First-principles data

Na4CO4 (space group I-42m) by HSE06 hybrid DFT -> calculated lowest direct bandgap 4.08 eV
spinel ZnAl2S4 by r2SCAN meta-GGA -> calculated lowest direct bandgap 2.94 eV
monoclinic RbYW2O8 by HSE06 hybrid DFT -> calculated lowest direct bandgap 5.23 eV, ρ_calc 6.91 g/cm3, decomposition energy (negative if stable) -4 meV/atom
Sr2CuTeO6 (space group I4/m, No. 87) by r2SCAN meta-GGA -> calculated lowest direct bandgap 1.30 eV
KHgF3 (space group P4/mmm, No. 123) by HSE06 hybrid DFT -> calculated lowest direct bandgap 5.14 eV
CsZnSb (space group P63/mmc) by r2SCAN+rVV10 -> calculated lowest direct bandgap 0.89 eV
RbF3 (space group C2/m) by PBE0 -> calculated lowest direct bandgap 5.27 eV, ρ_calc 2.71 g/cm3, decomposition energy (negative if stable) 11 meV/atom
CsZn4As3 (space group P4/mmm, No. 123) by HSE06 hybrid DFT -> calculated lowest direct bandgap 0.59 eV
Y6OsI10 (space group P-1, No. 2) by HSE06 hybrid DFT -> calculated lowest direct bandgap 0.74 eV
NaH2BCO5 (space group P-1, No. 2) by HSE06 hybrid DFT -> calculated lowest direct bandgap 7.90 eV
CaSO4 (space group I-4) by HSE06 hybrid DFT -> calculated lowest direct bandgap 6.61 eV, ρ_calc 1.54 g/cm3, decomposition energy (negative if stable) 111 meV/atom; vs experiment: CaSO4 (anhydrite, Cmcm): density = 2.98 g/cm³
Ba3Lu2O5Cl2 (space group I4/mmm) by HSE06 hybrid DFT -> calculated lowest direct bandgap 5.13 eV